Computed values

MoWP2I2 (space group #187)
functional: PBE+D3(BJ)
volume: 19.9 Å³/atom

Fe4AsP (space group P21/m), spins ferromagnetic
functional: WC
remark: doubtful: it includes the strain energy of another functional's geometry
formation energy: -0.26 eV/atom

orthorhombic titanium tungsten silicide (TiWSi<sub>4</sub>) (space group No. 38)
functional: DFT-PBEsol
lattice constant a: 3.873 Å
lattice constant b: 3.348 Å
lattice constant c: 12.76 Å
density: 6.908 g/cm³
mean distance to the nearest neighbour: 2.554 Å
shortest distance from Ti to its first shell of neighbours: 2.610 Å

V6FeGe (space group Pm-3)
functional: MACE-MPA-0 (machine-learned potential)
shear modulus (Hill average): 81.32 GPa
Young's modulus (Hill average): 208.4 GPa
elastic constant C11: 286.4 GPa
elastic constant C12: 94.79 GPa
elastic constant C44: 72.86 GPa
Poisson's ratio (Hill average): 0.281